First-principles data

formula & space group & theory & remark & ω_max(Γ) [cm^-1] \\
\hline
NaLaHg2Ti4O12 & #44 & r2SCANh & without LO-TO splitting & 804 \\